Calculated properties

| Formula | Symmetry | System | Functional | Remark | Result |
|---|---|---|---|---|---|
| SiH3CH2CHCH2 on Co/Si-terminated CoSi(100) | - | - | RPBE//rev-vdW-DF2 | the same calculation in rev-vdW-DF2 missed its lab check; some starts fell apart, so it may be short-lived | adsorption energy (negative values indicate binding) -1.02 eV; formation energy taking CH4(g), SiH4(g) and H2(g) as reference states 2.35 eV |
| dissociation of an isolated MoBr3 molecule into MoBr2 and Br⁻ upon capture of a free electron | - | - | ωB97M-V//ωB97X-D3(BJ) | not checked against measurements | 0 K thermochemical limit for the reaction -0.04 eV |
| cubic W | No. 229 | substitutional Bi on the W site at the 1/2⟨111⟩ 71° mixed dislocation, b = 1/2⟨111⟩, line direction ⟨111⟩, slip plane (110), defect spacing of 8.2 Å along the line | r²SCAN on PBEsol geometries | this method missed its lab check | dislocation binding energy Eb (Eb > 0 means attraction) 2.15 eV |
| the aqueous cleavage of the Si-N bond of SiF3-NH2 (a cluster model of silicon nitride) by water (helped by H3PO4) | - | 3 further explicit waters, etchant at 1 mol/L, associative path | PBE0-D3(BJ)/SMD//B3LYP-D4 | this method missed its lab check | Gibbs free energy of the reactant complex relative to the separated reactants at 25 °C 29.1 kJ mol⁻¹; relative free energy ΔG of the adduct IM1 at 25 °C (separated reactants taken as zero) 20.4 kJ mol⁻¹; relative Gibbs energy of the adduct INT2 (25 °C, separated reactants as zero) -38.2 kJ mol⁻¹; ΔG(TS3, Si–N cleavage) vs. separated reactants at 25 °C 10.2 kJ mol⁻¹; free energy of the product complex with respect to the isolated reactants at 25 °C -63.3 kJ mol⁻¹ |
| isolated neutral Rh–Cd diatomic system | - | state: lowest found, energy reference: free atoms | scalar-relativistic MP2 | not checked against measurements | pair potential V(r) at r = 0.9 Å 362.2 eV; pair potential V(r) at r = 1 Å 232.2 eV; pair potential V(r) at r = 1.1 Å 151.5 eV; pair potential V(r) at r = 1.2 Å 99.07 eV; pair potential V(r) at r = 1.3 Å 64.26 eV; pair potential V(r) at r = 1.4 Å 41.99 eV |
| CH3CCH2(ads) → CH2CCH2(ads) + H(ads) on the Cu(111) surface | - | - | r²SCAN+rVV10//rev-vdW-DF2 | not checked against measurements | ΔrE for separately adsorbed species 0.34 eV |
| layered hexagonal (held flat) Ga0.75Sc0.25N with Y on 12.5% of the cation sites | - | stress-free, one quasi-random Ga30Sc12Y6N48 cell | r²SCAN+rVV10 | - | mean Ga charge state from Bader partitioning, positive for electron loss 1.65 e; mean Y charge state from Bader partitioning, positive for electron loss 1.98 e; mean Sc charge state from Bader partitioning, positive for electron loss 1.90 e; mean N charge state from Bader partitioning, positive for electron loss -1.75 e |
| a-GaZnO (Ga:Zn = 1:1) | - | O atom (bonded to 1 Ga and 3 Zn; 3.68 Å from the defect) at an O vacancy holding one H (charge -1; as H on metal; the missing O was bonded to 1 Ga and 3 Zn; nearest metals Ga at 1.5 Å, Zn at 1.7 Å, Zn at 1.8 Å, Zn at 2.0 Å and Ga at 3.3 Å) | HSE06 on r²SCAN geometries | such values missed their lab check; a learned potential made the glass; metals trap two of the electrons, and in HSE06 such forms are almost never as stable as charge +1 | C_Q (e²qQ/h) of ¹⁷O 1.69 MHz |